Q: What does LDA give for InGaMgO4 (R3m) (+1.2% shear strain between [1-100] and [0001])?
A: The energy relative to the unstrained cell is 0.360 meV/atom and the shear stress is 0.850 GPa.

Task: estimate the r²SCAN result for ordered In₀.₅Al₀.₅GaO₃ (Cm) (+2.4% uniaxial strain along [100]).
Answer: energy relative to the unstrained cell 3.393 meV/atom and uniaxial stress, positive in tension 1.237 GPa

Task: estimate the PET-OMat-S (machine-learned potential) result for PdPtSi₂ (P2₁/m) (-3% biaxial strain in the (010) plane, other dimensions held).
Answer: energy relative to the unstrained cell 32.48 meV/atom and mean in-plane stress, positive in tension -12.27 GPa

Task: estimate the PBE result for 2H-zinc sulfide (+1% biaxial strain in the (10-10) plane).
Answer: energy relative to the unstrained cell 1.357 meV/atom and mean in-plane stress, positive in tension 1.252 GPa

Task: estimate the rigid-ion Morse (force field) result for Si₂GeO₆ (C2) (-0.8% biaxial strain in the (010) plane).
Answer: energy relative to the unstrained cell 0.483 meV/atom and mean in-plane stress, positive in tension -0.700 GPa

Task: estimate the MEAM (force field) result for Mn2CoNi (Pmmm) (+2.4% biaxial strain in the (010) plane).
Answer: energy relative to the unstrained cell 7.846 meV/atom and mean in-plane stress, positive in tension 4.361 GPa

Q: What does optB88-vdW give for ditungsten nitride (W₂N) (P-31m) (-1% biaxial strain in the (0001) plane)?
A: The energy relative to the unstrained cell is 1.702 meV/atom and the mean in-plane stress, positive in tension is -2.273 GPa.

Task: estimate the LDA result for ordered In₀.₇₅Ga₀.₂₅Te₀.₅Se₀.₅ (Cm) (-1.5% uniaxial strain along [100], other dimensions held).
Answer: energy relative to the unstrained cell 0.643 meV/atom and uniaxial stress, positive in tension -0.474 GPa

Q: What does PET-OMat-S (machine-learned potential) give for RuCo4Si10 (I4/mmm) (+1% biaxial strain in the (001) plane)?
A: The energy relative to the unstrained cell is 1.475 meV/atom and the mean in-plane stress, positive in tension is 1.588 GPa.

Q: What does PBEsol give for LiMgN (Pnma) (-3% biaxial strain in the (100) plane)?
A: The energy relative to the unstrained cell is 14.41 meV/atom and the mean in-plane stress, positive in tension is -7.528 GPa.

Task: estimate the PBE+D3(BJ) result for ZnPbSSe (P3m1) (-0.75% uniaxial strain along [1-100]).
Answer: energy relative to the unstrained cell 0.329 meV/atom and uniaxial stress, positive in tension -0.477 GPa

Q: What does PET-OMat-S (machine-learned potential) give for Ti₂Zr₃HfN₆ (Cm) (+1% biaxial strain in the (001) plane, other dimensions held)?
A: The energy relative to the unstrained cell is 3.852 meV/atom and the mean in-plane stress, positive in tension is 5.372 GPa.

Q: What does revPBE give for AgInPCl (P3m1) (+1.5% biaxial strain in the (10-10) plane)?
A: The energy relative to the unstrained cell is 2.770 meV/atom and the mean in-plane stress, positive in tension is 0.970 GPa.

Q: What does LDA give for rutile (titanium dioxide) (+3% shear strain between [100] and [001])?
A: The energy relative to the unstrained cell is 3.515 meV/atom and the shear stress is 3.714 GPa.

Q: What does PBEsol give for YNaAsBr (P4/mmm) (-3% biaxial strain in the (001) plane)?
A: The energy relative to the unstrained cell is 24.49 meV/atom and the mean in-plane stress, positive in tension is -5.671 GPa.

Q: What does SevenNet-0 (machine-learned potential) give for molybdenum mononitride (MoN) (P6₃/mmc) (+0.8% uniaxial strain along [0001])?
A: The energy relative to the unstrained cell is 1.311 meV/atom and the uniaxial stress, positive in tension is 5.184 GPa.

Task: estimate the PET-OMAD-S (machine-learned potential) result for Ti₃TaSi₄ (Pmmm) (-0.8% biaxial strain in the (001) plane).
Answer: energy relative to the unstrained cell 1.241 meV/atom and mean in-plane stress, positive in tension -1.686 GPa

Task: estimate the MACE-MPA-0 (machine-learned potential) result for CoCu (P-6m2) (+2.25% biaxial strain in the (10-10) plane, other dimensions held).
Answer: energy relative to the unstrained cell 11.67 meV/atom and mean in-plane stress, positive in tension 6.913 GPa

Q: What does PET-MAD-S 1.6 (machine-learned potential) give for Ag4CuAl5 (P-6m2) (-1.5% uniaxial strain along [0001])?
A: The energy relative to the unstrained cell is 1.300 meV/atom and the uniaxial stress, positive in tension is -1.708 GPa.

Task: estimate the PET-OMat-S (machine-learned potential) result for TaNbC2 (P4/mmm) (+1% biaxial strain in the (110) plane).
Answer: energy relative to the unstrained cell 4.616 meV/atom and mean in-plane stress, positive in tension 6.419 GPa

Q: What does PBEsol give for ordered Ga₀.₈In₀.₂N (R-3m) (-1% biaxial strain in the (0001) plane)?
A: The energy relative to the unstrained cell is 3.336 meV/atom and the mean in-plane stress, positive in tension is -5.441 GPa.

Task: estimate the PET-MAD-S 1.6 (machine-learned potential) result for Pd₂Pt₄Si₃ (Amm2) (+3.38% shear strain between [010] and [100]).
Answer: energy relative to the unstrained cell 2.971 meV/atom and shear stress 1.939 GPa

Q: What does revPBE give for hafnium carbide (HfC) (P6₃mc) (-1% biaxial strain in the (0001) plane)?
A: The energy relative to the unstrained cell is 1.505 meV/atom and the mean in-plane stress, positive in tension is -1.539 GPa.

Task: estimate the GFN1-xTB (tight binding) result for AlGa₂P₃ (Cmc2₁) (+0.8% biaxial strain in the (100) plane).
Answer: energy relative to the unstrained cell 1.235 meV/atom and mean in-plane stress, positive in tension 1.114 GPa